First-principles data

| Crystal | Symmetry | Theory | Volume [Å³/atom] |
|---|---|---|---|
| Zr4AgZn3 | P4/mmm, No. 123 | DFT (r2SCAN) | 18.9 |
| Mo2Ni6Cu | P42/mnm, No. 136 | DFT (r2SCAN) | 11.6 |
| Sr2AlSiP | P21/m, No. 11 | r2SCAN+rVV10 | 28.2 |
| ScNi3Cu2 | P6/mmm | DFT (r2SCAN) | 12.9 |
| MgIrPdAl | F-43m, No. 216 | DFT (r2SCAN) | 14.3 |
| Fr2Rb5O2Br3 | I4/mmm, No. 139 | r2SCAN+rVV10 | 35.6 |
| La4Bi2AsTe | P2/m | r2SCAN+rVV10 | 33.8 |
| CaZr2Zn3 | P4/mmm, No. 123 | DFT (r2SCAN) | 20.0 |
| Sr2Al2Ge3 | C2/m, No. 12 | DFT (r2SCAN) | 25.1 |
| Ba(NH3)(BH4)2 | Pnma, No. 62 | DFT (r2SCAN) | 9.8 |
| CsNa2LiH4 | Cmcm, No. 63 | DFT (r2SCAN) | 16.8 |
| In2VBr6 | R3, No. 146 | r2SCAN+U+rVV10 | 34.0 |